- Zr2Ge2PI [P4mm]: DFT-PBE formation enthalpy -0.68 eV per atom
- Ni4Pd3Ge4Si [I4mm, No. 107]: WC formation enthalpy -0.31 eV per atom
- Pb4C3Ge [Pmm2]: rev-vdW-DF2 formation enthalpy 1.10 eV per atom
- InGaSb2Te6, 2D sheet: PET-OMat-S (machine-learned potential) formation enthalpy -0.17 eV per atom